| Compound | Symmetry | Case | Functional | Remark | Result |
|---|---|---|---|---|---|
| amorphous Al2O3 film on amorphous InGaZn4O7 | - | O atom (bonded to 1 Ga at 1.89 Å and 3 Zn at 1.91 to 2.08 Å; 2.9 Å from the defect's centre; 3.8 Å into the amorphous InGaZn4O7 from the interface) at an O vacancy (charge 0; 1.0 Å into the amorphous InGaZn4O7 from the interface) in a stack | PBEsol ΔSCF on HSE06 geometries | atoms' shifts narrowly missed their lab check; one small model of the interface; includes a wider rearrangement of the stack; atoms move off their sites | ΔBE (O 1s, same atom, with defect minus without) -0.01 eV; ΔEB^initial(O 1s) vs. the same atom without the defect 0.11 eV; final-state component of the O 1s CLS vs. the same atom in the defect-free cell -0.12 eV |
| zircon (ZrSiO4) | - | Be diffusing interstitially, path: the lowest for long-range travel along one line, charge +2 | r2SCAN | not checked against measurements | lowest eigenvalue of the saddle-point elastic dipole tensor relative to the orientation-averaged ground state (positive for lattice expansion) -3.0 eV; middle principal value of the elastic dipole difference between the transition state and the orientational average of the ground state, positive for expansion 1.0 eV; max. principal value of the migration dipole tensor, transition state minus orientational average of the ground state (> 0 for expansion) 4.1 eV |
| Al | Fm-3m, cubic | indium atoms randomly occupying aluminum lattice sites, 25.0 defects per 100 lattice sites, static lattice, directionally averaged | r2SCAN + Kubo-Greenwood on PBEsol geometries | a cell changed shape, which a film might not allow | residual resistivity ρ0 5.7 μΩ-cm; residual electrical resistivity normalized by defect concentration 0.23 μΩ cm per % of sites |
| N dopant at the O site of amorphous Ga-Zn-O with cation ratio Ga:Zn = 1:1 | - | on a fourfold-coordinated O site with Ga (1.85, 1.89 Å) and Zn (2.12, 2.25 Å) neighbors in the defect-free host | r2SCAN | a learned potential made the glass; not checked against measurements, and a related check on crystals missed; one site in one model | energy change on filling the oxygen vacancy from ½N2 (charge 0 before and -1 after, Fermi level at the conduction band edge, negative if favourable) -0.38 eV; energy change on filling the oxygen vacancy from ½N2 (charge +2 before and -1 after, Fermi level at the conduction band edge, negative if favourable) -0.79 eV |